The reaction [C6H5N]H* + Y(MeCp)3 → [C6H5N]Y(MeCp)2* + MeCpH (Y(MeCp)3 = tris(methylcyclopentadienyl)yttrium) at a full inhibitor layer of aniline (bound by aniline + OH* → C6H6N* + H2O; 4.2 per nm²), less one molecule per cell, on OH-terminated amorphous HfO2 (6.7 OH nm⁻²) (cell footprint 1.19 nm², gas pressure set to 10 Pa) was studied in transition-state theory on optB88-vdW//r²SCAN+rVV10 (remark: not checked against measurements; an unconfirmed saddle; one patch of a glass that a learned potential made; the separated products may be too high; with estimated vibrations), where its log10 of the net rate per site in s⁻¹, ignoring competing reactions (150 °C) equals -14.7, its log10 of the net rate per site in s⁻¹, ignoring competing reactions (250 °C) equals -12.5 and its log10 of the net rate per site in s⁻¹, ignoring competing reactions (350 °C) equals -11.0.